formula  symmetry  system  method  remark  result
3C-SiC  F-43m  interstitial K  HSE06 hybrid DFT  a lower state may be missing; this method missed its lab check  q$_{max}$ (stable charge states) 1 e; lower end of the stable charge-state range 0.00 e
wurtzite GaN with Mg on 8.33% of the cation sites and Zr on 8.33% of the cation sites  -  (0001) film at +2% biaxial strain, one quasi-random Ga40Mg4Zr4N48 cell  r2SCAN meta-GGA  not checked against measurements  thickness coupling coefficient kt² 6.6 %
orthorhombic LaNi$_2$In  Pmma  at the r2SCAN equilibrium geometry, lattice constants ordered b < a < c  r2SCAN + Boltzmann transport with a constant mean free path  this method missed its lab check; the bands' parts of the mean Hall coefficient nearly cancel, so unequal scattering could change even its sign  ordinary Hall coefficient for B ∥ a and ω$_{cτ}$ ≪ 1 at 295 K (R$_H$ < 0 for electrons) 1.37 ×10⁻¹⁰ m³/C; initial slope dρ_H/dB of the ordinary Hall resistivity for B ∥ b at 295 K (negative if electron-like) -2.43 ×10⁻¹⁰ m³/C; weak-field ordinary Hall constant at 295 K for a c-axis field (positive if hole-like) -0.403 ×10⁻¹⁰ m³/C; direction-averaged initial slope dρ_H/dB of the ordinary Hall resistivity at 295 K (negative if electron-like) -0.487 ×10⁻¹⁰ m³/C
gaseous EtSH  -  name: ethanethiol  PBE0-D3(BJ)//ωB97X-D3(BJ)  not checked against measurements; the ion is at best metastable  adiabatic EA with the anion optimized to a complex of weakly interacting fragments -0.67 eV; anion VDE (anion is a weakly bound complex of fragments) 2.37 eV
β-Si$_3$N$_4$  P6$_3$/m  antisite N on the Si sublattice, M$_{tot}$ = 0 μ_B at q = -3, M$_{tot}$ = 1 μ_B at q = -4, metastable state at q = -3  HISS  a lower electronic state was found; one charge is never the lowest (negative U); the same atoms are lower as another defect; an unsure charge correction; such values missed their lab check  Franck–Condon relaxation energy in charge state -3 after a vertical transition from charge state -4 1.64 eV
the gas-phase insertion ZrF4 + SiH2 → Zr(SiH2F)F3  -  -  ωB97M-V//ωB97X-D3(BJ)  this method missed its lab check on activation energies  enthalpy of the singlet transition state for step 2 of 2 relative to the separated reactants at 298 K -99.3 kJ/mol
thermal ALD of Rh on the Rh(211) surface from alternating pulses of [RhCl(PF3)2]2 and O3  -  doses: 10 Pa for 2 s then 100 Pa for 10 s, with 5 s purges  a mean-field microkinetic model on optB88-vdW//rev-vdW-DF2 (worse than guessing on published processes)  this model missed its lab check; every site acts as a step edge in the model; saturation is unsure, as dense layers rebuild the surface; no growth of Rh, with solid RhO2 favoured; that may be false, as this functional puts deposition too far uphill  net GPC (Rh, 100 °C) 0.00 atoms/nm²; net GPC (Rh, 200 °C) 0.00 atoms/nm²; net GPC (Rh, 300 °C) 0.00 atoms/nm²
monoclinic HfO$_2$  P2$_1$/c  N interstitial adjacent to a Si-on-Hf substitution, charge +2, C1 symmetry, local vibrational mode: the 2nd highest of 4, an asymmetric O-N-O stretch  HSE06 at r2SCAN's lattice  its lab check passed, but had no case like this  harmonic vibrational frequency 1242 cm^-1
a Si dangling bond (backed by two Ge and one Si) with added H near the interface of HfO2/SiO2 on Si0.75Ge0.25(001) strained to Si  -  0.6 Å into the Si0.75Ge0.25 from interface 4, the lower (001) face of Si0.75Ge0.25 against SiO2  r2SCAN meta-GGA  one site in one model; a lower structure may be missing; the same calculation in HSE06 missed its lab check  energy gain on capture of a free H atom (positive if bound) without change of the charge state 0 3.34 eV; E$_b$ vs. free H atom (E$_F$ = E$_V$ of Si$_{0.75}$Ge$_{0.25}$, positive when bound) 3.34 eV; energy released on binding a free H atom with the Fermi level in the middle of the Si$_{0.75}$Ge$_{0.25}$ band gap 3.34 eV; binding energy relative to an isolated H atom with the Fermi level at the conduction band minimum of Si$_{0.75}$Ge$_{0.25}$ (positive = bound) 3.05 eV
gas-phase dissociative electron attachment e⁻ + ZnMe(SH) → ZnMe + SH⁻  -  -  r2SCAN-D4//ωB97X-D3(BJ)  not checked against measurements  thermodynamic threshold energy at 0 K 1.44 eV
cubic InP  F$\bar{4}$3m  As substituting for In at the (111) coherent twin boundary, rotation-type twin, total supercell charge 0  HSE06 on r2SCAN geometries (VASP)  not checked against measurements  ΔE$_{seg}$ (site adjacent to the fault plane, nearest position, negative = segregation favored) -0.017 eV; segregation energy at the lowest-energy site near the fault (negative = bound) -0.050 eV
gas-phase dissociative ionization e⁻ + BMe(NH2)2 → B(NH2)2⁺ + CH3 + 2 e⁻  -  -  ωB97M-V//ωB97X-D3(BJ)  not checked against measurements  thermodynamic threshold energy at 0 K 10.20 eV
layer of atomic H on the Ru(0001) surface  -  H coverage of 15.7 atoms/nm²  BEEF-vdW on rescaled rev-vdW-DF2 geometries  the same calculation in rev-vdW-DF2 missed its lab check on pure metals  mean adsorption energy per H atom (H taken from gaseous ½ H2, negative if exothermic) -0.36 eV
a-InGaZnO$_4$ cooled at a rate of 270 × 10¹² K/s  -  Ga atom (bonded to 4 O and 1 H; to 4 O without the defect; 1.75 Å from the defect) at an O vacancy holding one H (charge +1; as H on metal; the missing O was bonded to 1 In and 2 Ga; nearest metals Ga at 1.8 Å, Ga at 2.0 Å, In at 2.5 Å, In at 3.2 Å and Zn at 3.2 Å)  LAK on r2SCAN geometries  such values missed their lab check; a learned potential made the glass; includes a lasting rearrangement of the glass  ⁷¹Ga QCC (C_Q) -32.4 MHz
second intermediate in the aqueous oxidation of the In-P bond of In(OH)2(H2O)-PH2 (a cluster model of InP) by H2O2  -  3 further explicit waters, etchant at 1 mol/L, multistep oxidation; at this point: with the bond whole and no new group other than water on the metal after the oxidant has split  ωB97M-V/SMD//B3LYP-D4  -  Wiberg bond order (WBO) of the indium–phosphorus bond to the leaving group 0.68; IAO charge on the central In atom 1.37 e; charge of the departing P atom in the intrinsic atomic orbital basis 0.84 e
aqueous conversion of [Ge(C2H3O2)(C2H4O2)(OH)3] (trigonal bipyramidal, singlet, ligand bound by 2 carboxyl O, protonated at carboxyl O) to [Ge(C2H3O2)(C2H4O2)(OH)3(H2O)] (octahedral, singlet, ligand bound by 2 carboxyl O, protonated at carboxyl O)  -  balanced by liquid water; ligand, in any protonation state: acetate  ωB97M-V/SMD//B3LYP-D4 with 12 explicit outer waters and a learned potential's vibrations  not checked against measurements; unsure by about 10 kJ/mol  standard Gibbs energy difference (products − reactants) at 25 °C 12.0 kJ/mol
a-ZrO$_2$/a-Al$_2$O$_3$ interface with a nearby oxygen vacancy  -  a-ZrO$_2$ side, 5.6 Å from interface 2, site with 3 Zr nearest neighbors  HSE06 hybrid DFT  one site in one model  net magnetic moment (spin only) in charge state +1 1 μB; shortest Zr···Zr separation across the vacancy, charge state +1 3.51 Å; Hirshfeld spin on the main spin-bearing atom, Zr, q = +1 0.32 μB
bare RuAl(110) surface  -  Si atom (bonded to 3 C and Cl) of intact adsorbed SiMe3Cl, adsorption density 1.00 nm⁻²  PBEsol ΔSCF on r2SCAN+rVV10 geometries  not checked against measurements; at best metastable, as a reacted form is lower; the hole is probably overscreened in this small cell  work-function-corrected Si 2p3/2 BE shift (adsorbate-free surface Φ added) relative to Si bonded to 3 C and Cl in gas-phase TMSCl -0.76 eV
a-InGaZnO (In:Ga:Zn = 4:1:1)  -  O atom (neighbours Ga at 1.93 Å (which has 4 O), In at 2.07 Å (4 O), In at 2.27 Å (6 O), In at 2.51 Å (6 O); 3.47 Å from the defect) at an O vacancy (charge +1; the missing O was bonded to 3 In and 2 Zn; nearest metals In at 2.4 Å, Zn at 2.4 Å, In at 2.5 Å, Zn at 2.5 Å and In at 2.6 Å)  r2SCAN meta-GGA  not checked against measurements; a learned potential made the glass; it may ionize in a larger cell; this form is never the stable one in HSE06  contact hyperfine parameter for O-17 -40.4 MHz; ¹⁷O hyperfine principal value (smallest in magnitude) -30.6 MHz; intermediate-magnitude principal value of the ¹⁷O hyperfine tensor -31.3 MHz; largest-magnitude ¹⁷O A-tensor principal component -59.4 MHz
single F-for-Al substitution 2.1 Å under the mixed Al–Ni termination of NiAl(110)  -  F moves off-site on relaxation  BEEF-vdW on rescaled rev-vdW-DF2 geometries  the same calculation in rev-vdW-DF2 missed its lab check on pure metals; metastable, as a structure with a displaced host atom lies over 1 eV lower  incorporation energy of F in place of Al (F supplied by gaseous HF minus ½ H$_2$, displaced atom going to crystalline Al) 3.66 eV; segregation energy E$_{seg}$ with respect to the same type of site at a depth of 4.2 Å (negative if this site is favoured) 0.16 eV
gas-phase reaction TiCl4(NH2Me) → TiCl4 + MeNH2  -  -  a collision-limit estimate on ωB97M-V//PBE0-D3(BJ)  not checked against measurements  log10(k∞,max/s⁻¹) at 200 °C 9.2; log10(k∞,max/s⁻¹) at 300 °C 10.7; log10(k∞,max/s⁻¹) at 400 °C 11.8
clean AlAs(110)  -  reaction In (adatom) + Al (top layer) → In (top layer) + Al (adatom) (an adatom's exchange into the top layer), 1.36 nm² cell  r2SCAN+rVV10  not checked against measurements  energy of reaction 1.10 eV; reaction energy to the product at the most stable site found 1.00 eV
gas-phase reaction Si(CH3)3(OCH3) + Si(NH2)4 → Si(CH3)3(NH2) + Si(NH2)3(OCH3)  -  second reactant: a molecular model of an amino group; surface modeled: silicon nitride  ωB97X-D3(BJ)  -  activation entropy at 298 K and 1 bar relative to the separated reactants on the singlet surface -213.3 J/(mol K); ΔZPVE from the separated reactants to the singlet TS 13.4 kJ/mol
Ir(cyclo[CCHCHCHCH])(C$_2$H$_4$)$_2$* dissociation to Ir(C$_2$H$_4$)$_2$* + cyclo[CCHCHCHCH]* over the Al/Ir-terminated (110) facet of IrAl  -  -  r2SCAN+rVV10//rev-vdW-DF2  the same calculation in rev-vdW-DF2 missed its lab check  activation energy (E$_a$) relative to the adsorbed reactant state 1.03 eV
C on Si's site near the interface of SiO2 on Si(001)  -  3.8 Å deep in Si, measured from interface 1  HSE06 hybrid DFT  one site in one model; shallow levels aren't counted  q for all E$_F$ within the Si band gap 0.00 e
gaseous YCl3(CO)  -  name: carbonyltrichloroyttrium  CCSD(T)//ωB97X-D3(BJ)  not checked against measurements  ionization energy without geometry relaxation 11.40 eV; adiabatic ionization energy (AIE) 10.48 eV; vertical electron affinity (VEA) 0.66 eV; electron affinity (adiabatic) 1.75 eV; VDE of the anion 2.45 eV
clean Pt(111)  -  reaction hexyne → C6H9* + H* (by C-H scission; hexyne = 3-hexyne), in-plane cell area 1.07 nm²  r2SCAN+rVV10  this method missed its lab check on barriers; its electronic state is in doubt  E$_{TS}$ − E$_{IS}$, with the adsorbed state as initial state (IS) 0.84 eV; transition-state energy relative to the separated reactants -2.42 eV
Σ11 (113)[1-10] symmetric tilt grain boundary in bcc Nb  -  -  r2SCAN meta-GGA  this method missed its lab check  γ$_{GB}$ 1.134 J/m²; excess volume per unit area 0.16 Å
tetragonal Al$_3$Zr  I4/mmm  Zr self-interstitial, Strukturbericht D0_23, non-split, open-site interstitial, lowest E$_f$ of those found  PBEsol + dilute-defect thermodynamics  not checked against measurements  effective defect formation energy E$_f$,eff from the local Arrhenius slope of concentration at 300 °C, stoichiometric compound 3.94 eV; effective formation energy at 300 °C with 0.2 at.% excess Al 5.35 eV; effective formation energy at 300 °C with 0.2 at.% excess Zr 2.75 eV
Cl on O's site in amorphous In-Ga-Zn oxide (In:Ga:Zn = 1:4:1)  -  at an O site originally bonded to Zn at 1.96 Å, Zn at 1.98 Å, Ga at 2.02 Å, In at 2.17 Å, Fermi level at the conduction band minimum, against ½Cl2 and ½O2  DD-PBE0  a learned potential made the glass; not checked against measurements; one site in one model  E^f (q = +1) 2.93 eV; E^f (q = -1) 3.12 eV
surface decomposition of SiF$_4$* to SiF$_3$* + F* on the Si termination of tetragonal-phase MoSi$_2$(112)  -  -  rev-vdW-DF2  DFT didn't follow the whole path  breaking Si-F bond distance at the TS 1.79 Å; rigid-slab imaginary frequency at the first-order saddle point, given as a positive number 64 cm^-1; q$_{ads}$(TS), net Bader charge -0.56 e; ZPE correction to the forward barrier -0.05 eV
Ge (Fd-3m) with Te on 0.781% of the Ge sites (3.4×10²⁰ cm⁻³)  -  periodic array of neutral dopants, at the undoped r2SCAN lattice, no spin-orbit coupling, conduction band edge taken at L  r2SCAN meta-GGA  not checked against measurements; its carriers are neither clearly free nor bound  ΔE$_V$ on doping (host-core aligned) -0.052 eV; Bloch character retained by the valence band edge 98 %; Te contribution to the valence band maximum 1.1 %; CBM energy of the doped crystal relative to the pristine CBM, after alignment at the host cores -0.073 eV; CBM spectral weight 93 %; Te contribution to the conduction band minimum 1.9 %